- aluminum nitride (AlN), molybdenum substituting for aluminum (Mo(Al)), charge state +2, total spin 1/2, point group approx. Cs: r2SCAN on HSE06 geometries total spin population on the Al atoms 0.07 electrons, total spin population on the Mo atoms 0.75 electrons, total spin population on the N atoms 0.18 electrons